{"compound": "Ga2BiSb", "space_group": "Pmm2", "method": "MS1", "remark": "doubtful: it includes the strain energy of another functional's geometry", "configurational energy relative to the ordered P-4m2 structure containing 17% unlike pairs [meV/atom]": 1.273}